When the 180° domain wall on (100) in polar orthorhombic (Pca21) ZrO2 (-1% biaxial strain ⊥ polar axis, tetragonal motif kept, polar layers shifted half a cell) is calculated with HSE06 on r2SCAN+rVV10 geometries (remark: not checked against measurements; no true barrier, as the top lies below an end in this method), the energy barrier for collective wall migration by one step (O remains in its cation tetrahedron) is -2.7 mJ/m².
We ran HSE06 on r2SCAN+rVV10 geometries on the 180° (110) domain wall of tetragonal KNbO3 (-2% in-plane biaxial strain, polar axis out of plane) (remark: not checked against measurements; the path didn't fully converge; may not be converged with the cell's length) and found that its E_a for one-step motion of the whole domain wall, per unit area is 142.8 mJ/m².